Computed values

- 3R-Ta$_2$CS$_2$: r2SCAN+rVV10 small-sphere absorption in water over the 400–700 nm range 12 μm²/μm³, small-sphere absorption in water over the 700–1350 nm range 12 μm²/μm³
- Sc$_4$BiPTe$_2$ in P2/m: r2SCAN shortest Sc–P bond length 2.64 Å, shortest Sc–Bi bond length 2.89 Å, shortest Sc–Te bond length 2.91 Å
- Zr$_5$Ru$_4$Pt intermetallic in P4/mmm: r2SCAN CIE 1976 lightness 74, a* 2, colour coordinate b* 2, chroma in the CIE L*a*b* colour space 3
- InTaS$_2$ (indium tantalum sulfide) in P6$_3$/mmc: r2SCAN+rVV10 ε′(633 nm) 3.8, optical dielectric constant (imaginary part, 633 nm) 7.5
- Ag$_2$FeO$_4$ (silver iron oxide) in Fddd: r2SCAN+U number of electrons in occupied 4d states per Ag atom 9.3, normalized first moment of the occupied Ag 4d projected density of states about E$_F$ -3.87 eV, number of electrons in occupied 3d states per Fe atom 5.7, normalized first moment of the occupied Fe 3d projected density of states about E$_F$ -5.59 eV, number of electrons in occupied 2p states per O atom 5.0, normalized first moment of the occupied O 2p projected density of states about E$_F$ -3.32 eV
- NaPt3B in P6/mmm: r2SCAN mean Bader charge on sodium atoms 0.82 e, mean Bader charge on platinum atoms -0.44 e, mean Bader charge on boron atoms 0.48 e
- Ca2NbN3 in C2/c: r2SCAN elastic constant C$_{11}$ 263 GPa, elastic constant C$_{12}$ 71.8 GPa, elastic constant C$_{13}$ 59.0 GPa, elastic constant C$_{22}$ 166 GPa, elastic constant C$_{23}$ 116 GPa, elastic constant C$_{33}$ 198 GPa
- CaPb$_2$UO$_6$ (calcium lead uranium oxide) in P2$_1$/c: r2SCAN shifted to the HSE06 gap refractive index n for 589 nm light polarised almost normal to the a–b plane 2.23, b-axis refractive index at 589 nm 2.27, refractive index at 589 nm in a direction 5° from the a axis 2.32